DFT results

Within DFT-PBEsol, Ba2SrZr2PbO9 in P-3m1 is found to have a mean electron effective mass of 0.64 m_e.

Ti5Co4Ag in P4/mmm (+1.5% uniaxial strain along [110]) was studied in DFT-PBEsol, where its mean transverse strain equals -0.562 %.

Within DFT (LDA), Sr2RhAl in R3m is found to have a lowest optical phonon at the zone centre (negative if imaginary) of 76.01 cm⁻¹.

Ce2AsCl2I in P4mm ([001] axis strained uniaxially by +1%) was studied in DFT-PBEsol, where its net magnetic moment equals 0.30 μB/atom.

TaIrCo4 in F-43m was studied in hybrid DFT (HSE06) (remark: doubtful), where its volume equals 12.7 Å³/atom.

Cu2ZnSiSSe3 in Cm was studied in LMBJ, where its hole mass (harmonic mean over directions) equals 0.592 m_e.

InGa5Al2P2As6 in Fmm2 (-1.5% (001) biaxial strain) was studied in PET-OMat-S (machine-learned potential), where its volume equals 23.3 Å³/atom.

Ba3Y2MoO9 in P-3m1 was studied in r2SCAN-L (remark: doubtful: it includes the strain energy of another functional's geometry), where its formation energy equals -3.13 eV/atom.